According to HSE06, the (001) facet of Ga₅CoIr₆ (Immm) (19.1-Å-thick slab) has a net magnetic moment μ of 0.23 μ_B/atom.
According to PBEsol, InFeCo₂ (Immm) has a net magnetic moment μ of 1.27 μ_B/atom.